Simulation summary

According to PBEsol, Cu₂SiS₂Te (Imm2) has a softest optical mode frequency at q = 0 (negative if unstable) of 68.61 cm^-1.